Simulation summary

1. Mg4SSeTe2 [P3m1, No. 156]: PBEsol bulk elastic modulus 42 GPa
2. Li2PbGeTe3Se [Cm]: PBEsol bulk elastic modulus 20 GPa
3. NbRuCu4 [F-43m, No. 216]: PBEsol bulk elastic modulus 217 GPa
4. ordered BeS0.5Se0.5 [I-42d, No. 122]: PET-OMat-S (machine-learned potential) bulk elastic modulus 83 GPa
5. Mg3ZnSi2 [Pn-3m]: BEEF-vdW bulk elastic modulus 56 GPa
6. Sr2AuN [R-3m, No. 166]: PET-OMat-S (machine-learned potential) bulk elastic modulus 41 GPa
7. Mg3Zn3Se4Te2 [P3m1]: PET-OMat-S (machine-learned potential) bulk elastic modulus 45 GPa
8. Ti3AlCN [P-3m1, No. 164]: PET-OMAD-S (machine-learned potential) bulk elastic modulus 159 GPa [measured: Ti3AlCN (MAX 312, P63/mmc): bulk modulus 219 GPa (anvil cell compression)]
9. SrScPd2Al [I-4m2, No. 119]: MACE-MPA-0 (machine-learned potential) bulk elastic modulus 58 GPa
10. Ca4SbCl5 [Immm, No. 71]: PBEsol bulk elastic modulus 32 GPa
11. MnFe3Au2C2 [Pm]: PBEsol bulk elastic modulus 209 GPa
12. V2NiSi2 [P4/mbm]: PBEsol bulk elastic modulus 199 GPa
13. TiAu4Al3 [P4/mmm, No. 123]: HSE06 bulk elastic modulus 143 GPa
14. Ta2RuCu [Cmmm, No. 65]: PBEsol bulk elastic modulus 236 GPa
15. LiTiPdGa [F-43m]: PET-OMAD-S (machine-learned potential) bulk elastic modulus 120 GPa
16. CaCuF6 [R-3, No. 148]: SevenNet-l3i5 (machine-learned potential) bulk elastic modulus 15 GPa